At the r2SCAN+rVV10 level, interstitial Fe in trigonal Te (space group P3121) shows a Q_Bader(Fe), q = +2 of 0.68 e, a Q_Bader(Fe), q = +1 of 0.56 e and a Q_Bader(Fe), q = 0 of 0.44 e.